Computed values

We ran r²SCAN+rVV10 on Cr4SnTe8 (R-3m) and found that its Js is 0.34 T and its spin polarization at the Fermi level is 40 %.

When LaZn2Ga2 (I4/mmm) is calculated with DFT-r2SCAN, the principal component of the electric field gradient at the lanthanum site is 5.49 ×10²¹ V/m², the ηQ(La) is 0.00, the magnitude of CQ(La) is 27.3 MHz, the highest NQR transition frequency for La is 5.86 MHz, the principal component of the electric field gradient at the zinc site is -0.63 ×10²¹ V/m² and the ηQ(Zn) is 0.00.

We ran DFT-r2SCAN on NdFe12B6 (R-3m) and found that its density of states at the Fermi energy is 0.58 per eV per atom.

When Sr2MgCu4Zn3 (P-4m2) is calculated with DFT-r2SCAN, the resistivity–mean free path product along the worst axis is 16.6 ×10⁻¹⁶ Ω m².

When ScHf2TaCo8 (R3m) is calculated with DFT-r2SCAN, the mean atomic volume is 13.4 A^3/atom.

We ran r²SCAN+rVV10 on Rb2LaPmSe4 (P2/m) and found that its Rb 4p electron count per atom (filled states) is 6.0, its DOS-weighted average of E − E_VBM over occupied Rb 4p states is -10.19 eV, its La 5d electron count per atom (filled states) is 1.7, its La 4f electron count per atom (filled states) is 0.2, its DOS-weighted average of E − E_VBM over occupied La 4f states is -0.69 eV and its Pm 5d electron count per atom (filled states) is 1.8.

We ran DFT-r2SCAN on LuZn3 (Pnma) and found that its plasma energy is 4.16 eV, its root mean square (RMS) electron velocity on the Fermi surface is 5.48 ×10⁵ m/s, its product of resistivity and mean free path is 16.5 ×10⁻¹⁶ Ω m², its ħω_p,min is 3.41 eV, its maximum plasma frequency is 4.80 eV and its ρλ product along the best axis is 12.8 ×10⁻¹⁶ Ω m².

We ran DFT-HSE06 on KCeF5 (Immm) and found that its theoretical Eg (direct) is 5.42 eV, its theoretical Eg (with SOC) is 5.20 eV and its theoretical SOC-corrected minimum direct gap is 5.24 eV.

We ran DFT-r2SCAN on MnIrAl2 (I4/mmm) and found that its plasma energy is 3.92 eV, its root mean square (RMS) electron velocity on the Fermi surface is 5.06 ×10⁵ m/s, its product of resistivity and mean free path is 18.0 ×10⁻¹⁶ Ω m², its ħω_p,min is 3.59 eV, its maximum plasma frequency is 4.07 eV and its ρλ product along the best axis is 17.6 ×10⁻¹⁶ Ω m².

We ran DFT-r2SCAN on SrAg3Al (Cmcm) and found that its real part of the dielectric constant at a wavelength of 633 nm is -13 and its imaginary part of the relative permittivity at 633 nm is 14.

We ran DFT-r2SCAN on SrIrPdGaSn (P4/nmm) and found that its reflectivity (450 nm) is 47 %, its reflectivity (550 nm) is 57 %, its reflectivity (633 nm) is 58 % and its reflectivity (650 nm) is 57 %.

We ran r²SCAN+U+rVV10 on Cs3AgMn2Cl9 (P-3m1) and found that its Js is 0.27 T and its spin polarization at the Fermi level is 100 %.

We ran DFT-r2SCAN on La2IrPt4Ga3 (P-4m2) and found that its mean atomic volume is 19.3 A^3/atom.

We ran DFT-r2SCAN on Mn2Co2Ni2InGa (P-4m2) and found that its 400–700 nm absorption cross section per volume of a sphere in water in the small-particle limit is 15 μm²/μm³ and its 700–1350 nm absorption cross section per volume of a sphere in water in the small-particle limit is 7.9 μm²/μm³.

We ran r²SCAN+U on YCrTeO6 (P-31c) and found that its paramagnetic Curie temperature θp is -31 K.

When Ba2SnP2 (P21/c) is calculated with r²SCAN+rVV10, the slope of Eg versus pressure is -20.1 meV/GPa, the theoretical hydrostatic deformation potential of the gap (dE_g/dlnV) is 0.78 eV, the theoretical rate of change of the minimum vertical gap with the natural logarithm of volume is 0.89 eV and the bulk modulus of elasticity is 38.8 GPa.

We ran DFT-r2SCAN on Sr2UPuN4 (P2/m) and found that its theoretical Eg (with SOC) is 0.00 eV.

When Sr2LaTaO6 (P21/c) is calculated with DFT-r2SCAN, the B0 is 134 GPa.

We ran DFT-r2SCAN on Ba2TiSnO6 (Fm-3m) and found that its r2SCAN band gap without spin-orbit coupling is 3.41 eV.

We ran DFT-r2SCAN on LaCo3Si2 (Imma) and found that its unscreened Drude plasma frequency ħω_p is 2.47 eV, its minimum unscreened plasma energy over polarizations is 2.09 eV, its energy of the lowest-lying plasmon is 15.50 eV, its solar-weighted absorptance of an optically thick sample is 47 %, its visible light transmittance of a 10 nm film is 28 % and its width of the hyperbolic region is 0.00 eV.

We ran r²SCAN+rVV10 on FrHgPuSe3 (Cmcm) and found that its Js is 0.30 T.

We ran DFT-r2SCAN on Sc3Co2 (C2/m) and found that its elastic constant C11 is 113 GPa, its elastic constant C12 is 52.5 GPa, its elastic constant C13 is 53.6 GPa, its elastic constant C22 is 114 GPa, its elastic constant C23 is 52.6 GPa and its elastic constant C33 is 108 GPa.

We ran r²SCAN+rVV10 on LaY3Sb4 (Cmmm) and found that its mean atomic volume is 30.9 A^3/atom.

When Rb2CuTe2 (C2/m) is calculated with r²SCAN+rVV10, the L* is 33, the CIELAB a* is 3, the CIELAB b* is -17 and the chroma C* is 17.